First-principles data

When a neutral missing Sn atom (v_Sn) (site 2 of 3) in triclinic AgAu5In6Sn3 in P1, No. 1 (30-site supercell) is calculated with HSE06, the density of electronic states g(E) within roughly 0.4 eV on either side of the Fermi level is 0.320 states/eV per atom. We ran HSE06 on W5Mo3 in P4/mmm and found that its density of electronic states g(E) within roughly 0.4 eV on either side of the Fermi level is 0.390 states/eV per atom. When Mn substituting for Ti (Mn_Ti) in cubic As3Ti4 in I-43d, No. 220 (1 out of 16) is calculated with SOGGA11, the density of electronic states g(E) within roughly 0.4 eV on either side of the Fermi level is 0.872 states/eV per atom, the spin polarisation of the electronic states near the Fermi level is -1.91 %, the total spin magnetic moment of the cell is 3.478 Bohr magnetons and the maximum local spin moment is 3.169 Bohr magnetons. We ran r2SCAN+SOC on Ag substituting for In (Ag_In) in orthorhombic Au4In2Pd in Cmmm, No. 65 (1 out of 8) and found that its density of electronic states g(E) within roughly 0.4 eV on either side of the Fermi level is 0.341 states/eV per atom.